Simulation summary

DD-r2SCANH with spin-orbit coupling predicts that TaTi$_{2}$O$_{2}$N$_{3}$ (#63) has a calculated band-gap energy of 2.21 eV.
DFT (r2SCAN) gives IrTi$_{3}$O (#63) a magnetic moment per atom of 0.00 μB/atom.
r2SCAN+rVV10 gives Bi$_{3}$Sc$_{4}$Te (#65) an elastic shear modulus of 40 GPa and a modulus of elasticity of 99 GPa.
DFT (r2SCAN) gives Mo$_{6}$Zn$_{7}$Ca$_{5}$O$_{30}$ (#2) a magnetic moment per atom of 0.00 μB/atom.
DFT (r2SCAN) predicts that He at an interstitial site in Pd$_{2}$CaO$_{5}$ (#63) has a change in total cell magnetisation on addition of one helium atom of 0.00 μB.
hybrid DFT (HSE06) predicts that GdH9C6O9 (P21) has a calculated band-gap energy of 6.41 eV.
DFT (r2SCAN) gives BaNiO3 (No. 166) a formation enthalpy of -1.91 eV per atom.
DFT (r2SCAN) predicts that MoSc$_{2}$O$_{6}$ (#136) has a density ρ of 4.45 g cm⁻³, an E$_{compound}$ − E$_{competing}$ phases of 50 meV per atom and a cohesive energy (E$_{coh}$) of 6.47 eV per atom.
DFT (r2SCAN) predicts that VAl$_{35}$N$_{36}$ (#156) has a density ρ of 3.31 g cm⁻³, an E$_{compound}$ − E$_{competing}$ phases of 22 meV per atom and a cohesive energy (E$_{coh}$) of 5.81 eV per atom.
DFT (r2SCAN) predicts that Co$_{5}$FeGe$_{3}$ (#193) has a density ρ of 9.01 g cm⁻³, an E$_{compound}$ − E$_{competing}$ phases of 145 meV per atom, a cohesive energy (E$_{coh}$) of 4.43 eV per atom and a total density of states (TDOS) at E$_{F}$ of 0.48 per eV per atom.
DFT (r2SCAN) gives CoFeSi$_{2}$ (#4) a cell volume per atom of 10.7 Å^3/atom.
hybrid DFT (HSE06) predicts that HfTi14Sn4TcO40 (P-1) has a calculated band-gap energy of 2.74 eV.
DFT (r2SCAN) gives Li at an interstitial site in Mo$_{2}$Nb$_{2}$O$_{11}$ (#2) a lattice volume expansion due to a single lithium interstitial of 1.8 Å3 and a change in total cell magnetisation on addition of one lithium atom of 0.95 μB.
DFT (r2SCAN) gives the (100) surface plane of Be$_{5}$Os (#216) a surface energy per unit area of 2.25 J m⁻².
DFT (r2SCAN) predicts that H at an interstitial site in calcite-type AlBO$_{3}$ has a H–host binding energy for a single guest atom of -3.47 eV, a lattice volume expansion due to a single hydrogen interstitial of 3.0 Å3 and a change in total cell magnetisation on addition of one hydrogen atom of 1 μB.
r2SCAN+U predicts that V$_{7}$Ti$_{5}$O$_{28}$ (#146) (remark: the magnetic order is undecided) has a maximum on-site magnetic moment of 0.22 μB, a μ_0M_s of 0.02 T, a magnitude of the spin polarisation P at the Fermi energy of 82 % and an energy gain of the FM state over the most stable alternative spin configuration of 0.0 meV per magnetic atom.
r2SCAN+U+rVV10 gives NiKP$_{3}$O$_{9}$ (#146) a bulk elastic modulus of 43 GPa.
r2SCAN+rVV10 predicts that the (010) surface of LiCuSiS3 (Cc) (against: water) (remark: a learned potential puts a cut that couldn't be used 0.08 J/m² lower) has an E$_{vac}$ − E$_{VBM}$ (semilocal DFT) of 5.38 eV and a χ (semilocal DFT) of 3.16 eV.
DFT (r2SCAN) gives a neutral Zn vacancy in ZnBeSi$_{2}$As$_{4}$ (#17) a change in net spin moment caused by a single vacancy of 0.00 μB.
DFT (r2SCAN) gives W$_{8}$Hg$_{3}$S$_{16}$ (#164) a magnetic moment per atom of 0.00 μB/atom.
hybrid DFT (HSE06) gives Ba$_{8}$PdTa$_{16}$O$_{87}$P$_{16}$ (#146) a calculated band gap in the presence of spin-orbit coupling of 2.46 eV.
DFT (r2SCAN) predicts that GdAlO3 perovskite (Pnma) has a maximum on-site magnetic moment of 6.87 μB, a μ_0M_s of 0.00 T and an energy gain of the FM state over the most stable alternative spin configuration of -2 meV per magnetic atom. As measured, GdAlO3 (Pnma) has an ordered moment of 6.1 μB (for Gd, below 0.83 of the Néel temperature, neutron diffraction).
DFT (r2SCAN) gives Ag an average surface energy of the equilibrium crystal shape of 0.97 J m⁻², a surface area fraction of the dominant form on the equilibrium crystal shape of 55 %, a flatness of the Wulff polyhedron of 1, an elongation of the crystal's equilibrium form of 1, a sphericity Ψ of the equilibrium particle shape of 0.95 and a formation energy of a 5-nanometer particle of 0.134 eV per atom. In the lab, it shows a mean surface energy of 1.14 J/m².
r2SCAN+rVV10 predicts that KLaTi3Bi3Sb2 (C2/m) has a bulk elastic modulus of 44 GPa.